HSE06 + SOC run on InSe3 in #1, electrons in the conduction band finished: Seebeck coefficient at 300 K (doping 1e+18 per cm³) = -457 μV/K, Seebeck coefficient at 300 K (doping 1e+19 per cm³) = -262 μV/K, Seebeck coefficient at 300 K (doping 1e+20 per cm³) = -98 μV/K, Seebeck coefficient at 300 K (doping 1e+21 per cm³) = -24 μV/K
r2SCAN + SOC run on NbTlOBr4 in #5, p-type carriers finished: Seebeck coefficient at 300 K (doping 1e+18 per cm³) = 469 μV/K, Seebeck coefficient at 300 K (doping 1e+19 per cm³) = 275 μV/K, Seebeck coefficient at 300 K (doping 1e+20 per cm³) = 113 μV/K, Seebeck coefficient at 300 K (doping 1e+21 per cm³) = 47 μV/K